Calculations on a surface Mo atom (bonded to 2 O and 10 Mo, and to O of the adsorbate; 1.1 Å below the adsorbate-free surface's top heavy atom) beside intact adsorbed MeCHO on Mo(110), with half a layer of O in threefold hollows (2×1) (coverage 0.89 per nm²) with r2SCAN+rVV10 yield a shortest Mo-O bond distance of 2.05 Å, a maximum bond distance r_max(Mo–O) of 2.08 Å, a smallest bonded Mo–Mo distance of 2.59 Å, a longest Mo–Mo bond length of 3.21 Å and a surface–adsorbate Mo–O bond length of 2.20 Å.